Formula	Space group	System	Functional	Density of states within about 0.4 eV of the Fermi energy [states/eV per atom]
trigonal GaGe2SbTe5	P3m1	lead substituting for antimony (PbSb), 1 out of 4	rVV10	0.380